Computed values

ωB97M-V//r²SCAN+rVV10 gives the reaction Y(HCOO)2* + HCOOH(g) → Y(HCOO)3* + H* (on O) at a top Y atom (originally bonded to 5 O) on bare bixbyite Y2O3(111) (1.94 nm² cell) (remark: not checked against measurements; a state may be metastable) a ligand uptake energy (negative = exothermic) of -1.83 eV.
scalar-relativistic CCSD(T) gives the isolated neutral Cr–Pb diatomic system (lowest-energy state found, with respect to the isolated atoms) (remark: not checked against measurements; less sure, as one determinant describes the pair poorly) a V(r = 0.5 Å) of 2533.7 eV.
optB88-vdW//rev-vdW-DF2 predicts that atomic Cl coadsorbed with 23.4 preadsorbed B atoms per nm² on Mo(321) (lateral cell area: 1.11 nm²) (remark: the same calculation in rev-vdW-DF2 missed its lab check on clean surfaces; the surface itself rearranges; the layer rearranges into a lower form than its reference) has an adsorption energy, with more negative values meaning stronger binding of -3.15 eV and a ΔE_ads relative to the clean surface (positive = weaker adsorption) of 1.53 eV.
rev-vdW-DF2 predicts that the band of the Ge-B stretch of BH2 bonded to Ge and Si (mixed with the Si-B stretch of BH2 bonded to Ge and Si; motion of the slab's own bonds; one mode per cell) at the reacting site after the step B2H6(g) → BH3* + BH3(g) (at the two atoms of one dimer (bare Si and bare Ge)) on otherwise H-terminated Si(001)-2×1 (A_cell = 2.4 nm²) (remark: the product may have lower forms) has an average length of the stretching bonds of 2.137 Å.